{"compound": "Ar at the Σ13 (510)[001] symmetric tilt grain boundary in bcc Mo", "system": "one solute atom per 0.76 nm²", "method": "r2SCAN", "remark": "not checked against measurements", "FS segregation energy with the solute in its most stable site on either fracture surface, substitutional site in bulk Mo as zero (negative = bound) [eV]": -8.60}
{"compound": "Sn at the Mo(110)/N-terminated wurtzite AlN(000-1) coincidence interface", "system": "0.84 nm² of interface per solute atom, surface cell ratio 6:5, relative rotation 19.5°, residual AlN strain 1.4% / -0.6%", "method": "r2SCAN", "remark": "not checked against measurements; an idealized interface, with no sites tried inside the AlN", "free-surface segregation energy of a substitutional solute in molybdenum, segregated to the Mo fracture surface (negative if bound) [eV]": -2.40}